Simulation summary

aqueous etch step in which HF plus H3O⁺ breaks the Si-O bond of Si(OH)F2-OH, 1 M pre-complexed etchant, +3 explicit H2O, associative route, alternative to the lowest route found
functional: LC-ωPBE-D3(BJ)/SMD//B3LYP-D4
remark: this method missed its lab check
Gibbs free energy of activation ΔG‡ at 25 °C for the greatest climb from the reactants or any previously reached minimum: 52.5 kJ/mol

the aqueous cleavage of the Si-O bond of SiF3-OB(OH)2 (a cluster model of borosilicate glass) by water (helped by H3PO4), 3 further explicit waters, etchant at 1 mol/L, associative path
functional: ωB97M-V/SMD//B3LYP-D4
remark: this method missed its lab check
Gibbs free energy of activation ΔG‡ at 25 °C for the greatest climb from the reactants or any previously reached minimum: 43.1 kJ/mol
log10(k_Eyring/s⁻¹) per bond at 25 °C with 1 mol/L etchant: 5.2
log_10 of the per-bond second-order Eyring rate constant (M⁻¹ s⁻¹) at 25 °C in the dilute limit: 5.2

oxidative reaction between the HO2⁻ ion and the Si–H bond of SiH(GeH3)2–H (model cluster for SiGe) in aqueous medium, 3 additional explicit water molecules, 1 M etchant, stepwise oxidation
functional: LC-ωPBE-D3(BJ)/SMD//B3LYP-D4
remark: this method missed its lab check
Gibbs free energy of activation ΔG‡ at 25 °C for the greatest climb from the reactants or any previously reached minimum: 113.3 kJ/mol
log10(k_Eyring/s⁻¹) per bond at 25 °C with 1 mol/L etchant: -7.1

aqueous cleavage of the Si-N bond of Si(NH2)3-NHSiH3 (a cluster model of silicon nitride) by acetic acid, microsolvated by 3 extra waters, 1 mol/L etchant, associative route
functional: ωB97M-V/SMD//B3LYP-D4
remark: this method missed its lab check; probably overstates the barrier, as another protonated group would leave first; ωB97M-V's Si-N barriers are far below those from measured etch rates
Gibbs energy of activation at 25 °C taken as the largest increase from the reactants or any preceding minimum on or off the reaction path: 91.5 kJ/mol
log10(k_Eyring/s⁻¹) per bond at 25 °C with 1 mol/L etchant: -3.2

water-induced Ga–N bond scission in aqueous Ga(OH)2(H2O)-NH2 (a molecular model of GaN), hydrolyzed in pure water, 3 more waters included explicitly
functional: ωB97M-V/C-PCM//B3LYP-D4
remark: this method missed its lab check; the metal has fewer neighbors than in many solids, so may react far more easily than its film; the metal may hold too few waters; ωB97M-V's barriers on metals are below measured ones
Gibbs free energy of activation ΔG‡ at 25 °C for the greatest climb from the reactants or any previously reached minimum: 39.5 kJ/mol
log10 of the reaction rate per bond in 1/s from the Eyring equation for pure water at 25 °C: 5.9

HF2⁻-induced splitting of GeH2(OH)-SiH3 (SiGe model cluster) at its Ge–Si bond under aqueous conditions, 3 additional explicit water molecules, 1 M etchant, associative pathway, not the lowest path found
functional: r²SCAN-D4/SMD//B3LYP-D4
remark: this method missed its lab check; ωB97M-V's barriers for Ge and SiGe are far above those from measured etch rates
Gibbs free energy of activation ΔG‡ at 25 °C for the greatest climb from the reactants or any previously reached minimum: 143.6 kJ/mol

aqueous cleavage of the Zn-O bond of Zn(OH)(H2O)2-OSn(OH)3 (a cluster model of an oxide of In, Ga, Zn or Sn, such as IGZO or ITO) by HF with H3O⁺, reactants plus 3 explicit H2O, preformed etchant complex conc. 1 M, incoming group attaches to the metal first
functional: r²SCAN-D4/SMD//B3LYP-D4
remark: this method missed its lab check; the metal has fewer neighbors than in many solids, so may react far more easily than its film; the metal may hold too few waters; ωB97M-V's barriers on metals are below measured ones; forms with a further bridge, which can be much lower, were left out
Gibbs free energy of activation ΔG‡ at 25 °C for the greatest climb from the reactants or any previously reached minimum: 23.8 kJ/mol
decadic logarithm of the Eyring–Polanyi rate per bond in s⁻¹ at 25 °C with the pre-formed etchant complex at 1 mol dm⁻³: 8.6

ethylenediamine-promoted hydrolytic cleavage of the Si–N bond of SiF3-N(SiH3)2 (a cluster representing silicon nitride) in water, microsolvated by 3 extra waters, 1 mol/L etchant, associative route
functional: PBE0-D3(BJ)/SMD//B3LYP-D4
remark: this method missed its lab check; ωB97M-V's Si-N barriers are far below those from measured etch rates
Gibbs free energy of activation ΔG‡ at 25 °C for the greatest climb from the reactants or any previously reached minimum: 43.7 kJ/mol
log10(k_Eyring/s⁻¹) per bond at 25 °C with 1 mol/L etchant: 5.1